Crystal	Space group	System	Theory	Remark	Result
CH2CH2OH adsorbed on Mo(110) in the presence of 1.7 preadsorbed ethylbenzene molecules per nm²	-	1.75 nm² cell, PhEt: ethylbenzene	rev-vdW-DF2	this method missed its lab check on clean surfaces; the search may have missed a lower arrangement of the layer	reaction energy to form it from the gases CH4, H2O and H2 1.17 eV
orthorhombic iridium monosilicide (IrSi)	Pnma, orthorhombic	V_Si–F complex, fluorine absorbed from gaseous F2 at a site bordered by 4 Ir, counting the cost of creating the vacancy by moving one Si to its elemental phase	r²SCAN+rVV10 on rescaled r²SCAN geometries	not checked against measurements	energy of solution ΔE_sol (ZPE not included) 1.81 eV; ZPE-corrected solution energy (ZPE from r2SCAN) 1.81 eV